{"compound": "bare TiN(100)", "system": "(1-ethyl-1,4-cyclohexadiene)(ethylbenzene)ruthenium adsorbed on a full inhibitor layer of 3-hexyne (bound by hexyne → C6H9* + ½ H2; 2.8 per nm²), less one molecule per cell,, 1.78 nm² cell", "method": "r²SCAN+rVV10", "closest H···Ti contact, H of the molecule to Ti of the surface [Å]": 3.06, "vertical position of the precursor's Ru atom relative to the topmost non-hydrogen atom of the unperturbed layer, positive above [Å]": 0.3, "net molecular charge in the adsorbed state (Bader partitioning) [e]": -0.01}
{"compound": "a-TiO2 (4.1 OH/nm²)", "system": "bis(ethylbenzene)molybdenum adsorbed, lateral cell area: 1.46 nm²", "method": "r²SCAN+rVV10", "remark": "an electron probably moves on adsorption; one patch of a glass that a learned potential made; the adsorbed molecule is an ion", "closest H···Ti contact, H of the molecule to Ti of the surface [Å]": 3.05, "net molecular charge in the adsorbed state (Bader partitioning) [e]": 0.83}